{"compound": "gas-phase dissociation SiHMe2⁻ → SiHMe + CH3⁻", "method": "ωB97M-V//ωB97X-D3(BJ)", "remark": "not checked against measurements", "energy change on dissociation at 0 K [eV]": 3.58}
{"compound": "the gas-phase dissociation CHFCl2⁺ → CFCl2 + H⁺", "method": "ωB97M-V//ωB97X-D3(BJ)", "remark": "not checked against measurements", "energy change on dissociation at 0 K [eV]": 6.32}
{"compound": "gas-phase dissociation SiF2(OtBu)⁻ → SiF(OtBu)⁻ + F", "method": "ωB97M-V//ωB97X-D3(BJ)", "remark": "not checked against measurements", "energy change on dissociation at 0 K [eV]": 6.61}
{"compound": "the gas-phase dissociation CFBrI⁻ → CFBr + I⁻", "method": "ωB97M-V//ωB97X-D3(BJ)", "remark": "not checked against measurements", "energy change on dissociation at 0 K [eV]": 0.66}
{"compound": "gas-phase dissociation SnMe3(OPh)⁺ → SnMe3⁺ + OPh", "method": "ωB97M-V//ωB97X-D3(BJ)", "remark": "not checked against measurements", "energy change on dissociation at 0 K [eV]": 1.96}
{"compound": "gas-phase dissociation SiMeI⁺ → SiI + CH3⁺", "method": "ωB97M-V//ωB97X-D3(BJ)", "remark": "not checked against measurements", "energy change on dissociation at 0 K [eV]": 4.54}
{"compound": "gas-phase elimination of an atomic iodine anion from YI3⁻ to leave YI2", "method": "ωB97M-V//ωB97X-D3(BJ)", "remark": "not checked against measurements", "energy change on dissociation at 0 K [eV]": 2.76}
{"compound": "gas-phase dissociation Hf(EtCp)(NMe2)2⁺ (rearranged) → Hf(EtCp)(NMe2)⁺ (rearranged) + NMe2", "method": "ωB97M-V//ωB97X-D3(BJ)", "remark": "not checked against measurements", "energy change on dissociation at 0 K [eV]": 4.23}
{"compound": "Mo(CO)4(PF3)⁺ → Mo(CO)3(PF3)⁺ + CO (gas phase)", "method": "ωB97M-V//ωB97X-D3(BJ)", "remark": "not checked against measurements; far from the other functionals", "energy change on dissociation at 0 K [eV]": 1.41}
{"compound": "the gas-phase dissociation SiHClBr2⁺ → SiClBr2⁺ + H", "method": "ωB97M-V//ωB97X-D3(BJ)", "remark": "not checked against measurements", "energy change on dissociation at 0 K [eV]": 1.03}
{"compound": "the gas-phase dissociation InCl(NH2)2⁻ → InCl(NH2) + NH2⁻", "method": "ωB97M-V//ωB97X-D3(BJ)", "remark": "not checked against measurements", "energy change on dissociation at 0 K [eV]": 3.44}
{"compound": "the gas-phase dissociation MoCl2(CO)3⁺ → MoCl(CO)3 + Cl⁺", "method": "ωB97M-V//ωB97X-D3(BJ)", "remark": "not checked against measurements", "energy change on dissociation at 0 K [eV]": 8.04}
{"compound": "gas-phase dissociation SbMe2(iPr)⁺ → SbMe(iPr) + CH3⁺", "method": "ωB97M-V//ωB97X-D3(BJ)", "remark": "not checked against measurements", "energy change on dissociation at 0 K [eV]": 4.62}
{"compound": "the gas-phase dissociation MoO2(NEt2)⁺ → MoO2 + NEt2⁺ (rearranged)", "method": "ωB97M-V//ωB97X-D3(BJ)", "remark": "not checked against measurements", "energy change on dissociation at 0 K [eV]": 0.98}
{"compound": "gas-phase dissociation SeH(NMe2)⁻ (in loosely held pieces) → SeH + NMe2⁻", "method": "ωB97M-V//ωB97X-D3(BJ)", "remark": "not checked against measurements", "energy change on dissociation at 0 K [eV]": 1.97}
{"compound": "the gas-phase dissociation SbH(NHMe)2⁺ → SbH(NHMe)⁺ + NHMe", "method": "ωB97M-V//ωB97X-D3(BJ)", "remark": "not checked against measurements", "energy change on dissociation at 0 K [eV]": 1.68}
{"compound": "gas-phase dissociation Ru(C6H6)(cod)⁻ → Ru(C6H6)⁻ + cod", "system": "cod: 1,5-cyclooctadiene", "method": "ωB97M-V//ωB97X-D3(BJ)", "remark": "not checked against measurements; the ion is at best metastable", "energy change on dissociation at 0 K [eV]": 2.76}
{"compound": "gas-phase dissociation IrMeF2⁻ → IrF2 + CH3⁻", "method": "ωB97M-V//ωB97X-D3(BJ)", "remark": "not checked against measurements", "energy change on dissociation at 0 K [eV]": 4.54}
{"compound": "dissociation of gas-phase InH2Cl⁺ into InH2⁺ and Cl", "method": "ωB97M-V//ωB97X-D3(BJ)", "remark": "not checked against measurements", "energy change on dissociation at 0 K [eV]": 0.65}
{"compound": "gas-phase elimination of an atomic fluorine anion from SiFI⁻ to leave SiI", "method": "ωB97M-V//ωB97X-D3(BJ)", "remark": "not checked against measurements", "energy change on dissociation at 0 K [eV]": 3.96}
{"compound": "gas-phase dissociation Si(OH)(OtBu)⁺ → Si(OtBu) + OH⁺", "method": "ωB97M-V//ωB97X-D3(BJ)", "remark": "not checked against measurements", "energy change on dissociation at 0 K [eV]": 9.89}
{"compound": "the gas-phase dissociation CHF=CH⁺ (rearranged) → CHFC + H⁺", "system": "parent molecule: 2-fluorovinyl radical", "method": "ωB97M-V//ωB97X-D3(BJ)", "remark": "not checked against measurements", "energy change on dissociation at 0 K [eV]": 8.87}
{"compound": "the gas-phase dissociation VOCl⁻ → VCl + O⁻", "method": "ωB97M-V//ωB97X-D3(BJ)", "remark": "not checked against measurements; unsure, as CCSD(T) disagrees", "energy change on dissociation at 0 K [eV]": 6.53}
{"compound": "the gas-phase dissociation Ru(Me-amd)2(CO)⁻ (rearranged) → Ru(Me-amd)(CO) + Me-amd⁻", "system": "Me-amd: N,N'-dimethylacetamidinato", "method": "ωB97M-V//ωB97X-D3(BJ)", "remark": "not checked against measurements", "energy change on dissociation at 0 K [eV]": 2.69}